DFT results

PBEsol gives SrCaAl2Si2O8F2 (C2, monoclinic) a transverse speed of sound in a polycrystal of 4.240 km/s and an elastic Debye temperature of 630.5 K. PET-OMAD-S (machine-learned potential) gives SnGe (F-43m, cubic) (under 1 GPa) a volume of 28.0 Å³ per atom. r2SCAN predicts that ZrTa2Rh9 (P-3m1, trigonal) (uniaxial strain ∥ [11-20]: -1%) has a mean transverse strain of 0.249 %. HSE06 gives MgPt2Ni (Cmmm) (+2.25% shear strain between [010] and [100]) a net magnetic moment of 0.43 μB per atom. As measured, IrSb3 (Im-3) has a thermal conductivity of 16 W/(m K) (skutterudite, approximate value). r2SCAN gives skutterudite IrSb3 a lowest optical phonon at the zone centre (negative if imaginary) of 85.47 cm⁻¹, a mean lattice thermal conductivity at 300 K of 17.32 W/(m K) and a mean lattice thermal conductivity at 300 K with a single isotope of each element of 17.51 W/(m K). PBEsol predicts that fergusonite LuTaO4 (C2/c, monoclinic) has a highest zone-centre vibration of the computed cell of 808.2 cm⁻¹. HSE06+D3(BJ) gives Sn2Pt2S6TeSe (Cm, monoclinic) a volume of 21.0 Å³ per atom. PBEsol predicts that MgCd3O4 (P-43m) has a theoretical smallest direct gap of 0.418 eV. PBEsol gives Ga4AlP3As2 (Imm2) a theoretical band gap of 1.21 eV. MACE-MPA-0 (machine-learned potential) gives Ba4SbP (P4/mmm, tetragonal) a formation energy of -0.80 eV per atom. HSE06 gives In3AuBi4 (I-42m) (remark: without LO-TO splitting) a highest zone-center phonon frequency of 144 cm⁻¹. PBEsol gives Cd2SiS4 (I-42m) (+3% uniaxial strain along [100], other dimensions held) a lowest optical phonon at the zone centre (negative if imaginary) of 61.73 cm⁻¹, a mean electronic relative permittivity of 5.441 and a long-wavelength refractive index (mean over directions) of 2.333. HSE06 predicts that Ti4WPd3 (P4/mmm) has a density of states within about 0.2 eV of the Fermi level of 0.755 states/eV per atom. r²SCAN+D3(BJ) gives TaV3S4Se4 (P3m1, trigonal) (remark: doubtful) an elastic constant C44 of 11.22 GPa and a Poisson's ratio (Hill average) of 0.249. r2SCAN gives PbGe (P3m1, trigonal) a volume of 30.3 Å³ per atom. r2SCAN predicts that Ni3Ga2Al (P-3m1, trigonal) has a resistivity times mean free path, ρλ (along c) of 7.520 10⁻¹⁶ Ω m².